Simulation summary

MEAM (force field) predicts that Co3Fe [Fm-3m, cubic] has a mixing enthalpy (reference states: Fe and Co, both in space group Im-3m) of -77.47 meV per atom.